Computed values

When tetragonal EuO3Ti in I4/mcm is calculated with r2SCAN meta-GGA, the ε2 at 3 eV excluding the intraband (Drude) term is 0.29 and the ε2 at 5 eV excluding the intraband (Drude) term is 7.3.